With r²SCAN, we obtain for V4Co5As5 (I-4, no. 82) an electron DOS effective mass of 2.0 m₀, a conduction-band effective DOS at room temperature of 7.3e+19 per cm³, a spacing of the two lowest CBs of 0.22 eV, a hole effective mass of 4.6 m₀, a hole DOS mass mdh of 9.2 m₀ and a Nv at room temperature of 7e+20 per cm³.
With r²SCAN, we obtain for Na3Np2TaN6 (C2/m, no. 12) an electron DOS effective mass of 1.7 m₀, a conduction-band effective DOS at room temperature of 5.4e+19 per cm³, a ΔE to next CB (same spin) of 0.18 eV, an opposite-spin CB edge relative to the overall CB minimum of 0.64 eV, a hole effective mass of 3.7 m₀ and a hole DOS mass mdh of 4.6 m₀.
Calculations on Cs2RbTlCl4 (P2/m) with r²SCAN+rVV10 yield an electron DOS effective mass of 0.82 m₀, a conduction-band effective DOS at room temperature of 1.9e+19 per cm³, a spacing of the two lowest CBs of 0.71 eV, a hole effective mass of 2.5 m₀, a hole DOS mass mdh of 2.9 m₀ and a Nv at room temperature of 1.3e+20 per cm³.
Calculations on delafossite YbAgO2 with r²SCAN yield an electron DOS effective mass of 19 m₀, a conduction-band effective DOS at room temperature of 2.1e+21 per cm³, a ΔE to next CB (same spin) of 1.58 eV, a hole effective mass of 2.6 m₀, a hole DOS mass mdh of 3.6 m₀ and a Nv at room temperature of 1.7e+20 per cm³.
Calculations on C12H8Cl2N4Pd (P21/c) with r²SCAN+rVV10 yield an electron DOS effective mass of 7.0 m₀, a conduction-band effective DOS at room temperature of 4.7e+20 per cm³, a spacing of the two lowest CBs of 0.00 eV, a hole effective mass of 4.0 m₀, a hole DOS mass mdh of 4.7 m₀ and a Nv at room temperature of 2.5e+20 per cm³.
Calculations on SrVHTeO6 (P2_1/c, no. 14) with r²SCAN yield an electron DOS effective mass of 8.8 m₀, a conduction-band effective DOS at room temperature of 6.5e+20 per cm³, a spacing of the two lowest CBs of 0.00 eV, a hole effective mass of 7.3 m₀, a hole DOS mass mdh of 13 m₀ and a Nv at room temperature of 1.2e+21 per cm³.
With r²SCAN+U, we obtain for LuMnF6 (I4/mmm, no. 139) an electron DOS effective mass of 4.8 m₀, a conduction-band effective DOS at room temperature of 2.7e+20 per cm³, a ΔE to next CB (same spin) of 2.29 eV, a hole effective mass of 1.4 m₀, a hole DOS mass mdh of 3.4 m₀ and a Nv at room temperature of 1.5e+20 per cm³.
Calculations on C28H24N6 (P-1) with r²SCAN+rVV10 yield an electron DOS effective mass of 4.3 m₀, a conduction-band effective DOS at room temperature of 2.2e+20 per cm³, a spacing of the two lowest CBs of 0.05 eV, a hole effective mass of 8.7 m₀, a hole DOS mass mdh of 8.8 m₀ and a Nv at room temperature of 6.6e+20 per cm³.